| Formula | Symmetry | Case | Method | Remark | Result |
|---|---|---|---|---|---|
| tetragonal MgSc2Zr | P4/mmm | - | SevenNet-l3i5 (machine-learned potential) | doubtful: it relaxed to a cell whose proportions differ from the given one's by over 8% | atomic volume 24.8 Å³ per atom |
| orthorhombic ordered Sn0.5Si3.5C | Imm2 | - | HSE | - | electronic DOS in a window of about ±0.2 eV centered on the Fermi energy 0.159 states/eV per atom |
| Bi2O2S | Pnnm | +1.5% biaxial strain in the (100) plane, other dimensions held | HSE | - | computed energy band gap 1.73 eV |
| orthorhombic Al5Cr6Mn | Cmmm | - | PBEsol+DMFT | - | largest paramagnetic-state d-shell local moment at long times 2.489 μ_B; instantaneous d-shell moment (maximum over sites) 3.010 μ_B |